Calculated properties

With DFT-r2SCAN, we obtain for the point defect Ar_i in Dy2O3 (Ia-3) (remark: the guest may have taken a host atom's site; this charge state isn't settled) a Bader charge of the Ar atom in charge state +2 of -0.04 e and a Bader charge of the Ar atom in charge state +1 of -0.05 e.